Computed values

## monoclinic BaAuSbTe3 in P2_1/m, #11, substitutional Bi impurity at the Te site (Bi_{Te}) (next to 1 Au and 2 Sb), site fraction 1/12
DFT-HSE06 results
computed gap between filled and empty levels: 0.000 eV

## monoclinic copper cadmium germanium selenide (Cu2CdGeSe4) in Pc, #7, substitutional Al impurity at the Cd site (Al_{Cd}), site fraction 1/4
DFT-HSE06 results
computed gap between filled and empty levels: 0.000 eV